Computed values

According to Boltzmann transport at a constant relaxation time (r²SCAN's bands fitted to HSE06's, with spin-orbit coupling), LuAgMgTe3 (space group P63mc) (temperature: 600, bands: hse06, doping: 19) has a S (p = 10¹⁹ cm⁻³, T = 600 K, constant τ) of 377 μV K⁻¹, a hole conductivity effective mass at 600 K and a carrier concentration of 10¹⁹ cm⁻³ of 0.64 m0, a p-type complexity factor N_v*K* at 600 K and p = 10¹⁹ cm⁻³ of 1.8, a maximum p-type power factor at 600 K (τ = 10 fs) of 15.7 μW/(cm K²), a (S²σ)_max for hole doping along the highest-PF axis (CRTA, τ = 10 fs, T = 600 K) of 16.2 μW/(cm K²) and a peak σS² along the most favourable axis relative to σS² along the least favourable axis at equal p-type doping (600 K) of 1.1.